{"compound": "ordered ZnTe0.2S0.4Se0.4", "space_group": "P1", "method": "DFT (PBEsol)", "orientationally averaged electronic relative permittivity ε_r,∞": 7.309, "static refractive index n(0) averaged over directions": 2.704}
{"compound": "ordered Cs2AuCuTe0.5SeS0.5", "space_group": "P1", "method": "DFT (PBEsol)", "remark": "doubtful: it relaxed to a cell whose proportions differ from the given one's by over 8%", "orientationally averaged electronic relative permittivity ε_r,∞": 4.965, "static refractive index n(0) averaged over directions": 2.228}
{"compound": "CsNa2TaSe4", "space_group": "I-42m", "method": "DFT (PBEsol)", "orientationally averaged electronic relative permittivity ε_r,∞": 4.400, "static refractive index n(0) averaged over directions": 2.098}
{"compound": "Rb2K2CdP2", "space_group": "R-3m", "method": "SG4", "remark": "doubtful", "orientationally averaged electronic relative permittivity ε_r,∞": 5.111, "static refractive index n(0) averaged over directions": 2.261}
{"compound": "Lu4SO7", "space_group": "Cm", "method": "r²SCAN+D4", "orientationally averaged electronic relative permittivity ε_r,∞": 4.495, "static refractive index n(0) averaged over directions": 2.120}
{"compound": "CsZnBr3", "space_group": "C2/m", "method": "GAM", "orientationally averaged electronic relative permittivity ε_r,∞": 2.878, "static refractive index n(0) averaged over directions": 1.696}
{"compound": "MgCd2Zn3S6", "space_group": "P31m", "method": "DFT (PBEsol)", "orientationally averaged electronic relative permittivity ε_r,∞": 5.738, "static refractive index n(0) averaged over directions": 2.396}
{"compound": "Ag3Al2GaS6", "space_group": "P31m", "method": "DFT (PBEsol)", "orientationally averaged electronic relative permittivity ε_r,∞": 8.860, "static refractive index n(0) averaged over directions": 2.977}